According to BLYP, CoIrSi$_{4}$Ta$_{2}$Zr$_{2}$ (C222) has an electronic DOS in a window of about ±0.2 eV centered on the Fermi energy of 0.901 states/eV per atom, an electron spin polarization in an energy window around E$_{F}$ of -7.41 % and a max. atomic spin moment m$_{s}$ of 0.835 μ_B.
At the PET-MAD-S 1.6 (machine-learned potential) level, Cu$_{2}$Si (P$\bar{6}$2m) shows a G$_{VRH}$ of 37.79 GPa, an E$_{Hill}$ of 103.2 GPa, an elastic modulus C$_{11}$ of 222.2 GPa, an elastic modulus C$_{12}$ of 105.6 GPa, an elastic modulus C$_{13}$ of 86.63 GPa and an elastic modulus C$_{33}$ of 170.1 GPa.
According to PET-OMAD-S (machine-learned potential), MgO$_{6}$Zn$_{5}$ (C222) has a lattice thermal conductivity at 300 K, averaged over x, y and z of 28.17 W/(m·K) and a κ$_{l}$,avg (300 K, no isotope scattering) of 30.45 W/(m·K).
At the DFT-PBEsol level, Li$_{4}$O$_{6}$SnTi (C2/m) shows an ε(0) of 20.2.
According to r2SCAN+D3(BJ)-ATM, H$_{6}$KRhSr (F$\bar{4}$3m) (+3% biaxial strain in the (110) plane, other dimensions held) has an ε(0) of 8.4.
At the PBEsol+D3 level, CaMgSe$_{2}$ (P4/mmm) (-1.5% biaxial strain in the (100) plane) shows a calculated E$_{gap}$ of 1.29 eV.
According to HISS, Mg3Hf4Zr2N3 (P-1) (remark: doubtful) has a MgZr$_{2}$N–MgHf$_{2}$N mixing energy (C2/m endmembers as reference) of -2.300 meV per atom.
At the DFT (LDA) level, Fe$_{2}$GaV (Fm$\bar{3}$m) (-2.25% biaxial strain in the (001) plane) shows a softest optical mode frequency at q = 0 (negative if unstable) of 209.7 cm^-1.
At the AM05 level, InPd$_{3}$Pt$_{4}$ (I4/mmm) shows a formation energy from the elements of -0.20 eV atom⁻¹.
According to MACE-MPA-0 (machine-learned potential), Cu$_{3}$SbTe$_{4}$ (C2/m) has a Debye temperature from elastic wave velocities of 147.6 K.
According to PET-OMat-S (machine-learned potential), BeCu$_{2}$SnTe$_{4}$ (I$\bar{4}$) has an elastic modulus C$_{44}$ of 31.44 GPa, a Poisson's ratio (Hill) of 0.296, a longitudinal wave velocity of the polycrystalline aggregate of 3.718 km/s, a polycrystalline shear wave velocity of 2.001 km/s and a Debye temperature from elastic wave velocities of 220.1 K.
According to DFT-r2SCAN, Ag2AuIn (P4/mmm) has a softest optical mode frequency at q = 0 (negative if unstable) of 65.89 cm^-1.
At the DFT-r2SCAN level, CrF$_{5}$Li$_{2}$O (Cm) (on the lattice of Li2MoOF5) shows a softest optical mode frequency at q = 0 (negative if unstable) of 148.5 cm^-1.
At the DD-r2SCANH+SOC level, Sr2As2O2Te3 (C2/m) shows a calculated E$_{gap}$ of 0.73 eV.
According to GFN1-xTB (tight binding), Sn6O (P-31m) has a softest optical mode frequency at q = 0 (negative if unstable) of -76.29 cm^-1.
At the rev-vdW-DF2 level, Cs2PdBr4 (I4/mmm) shows a V/N of 41.0 Å3/atom.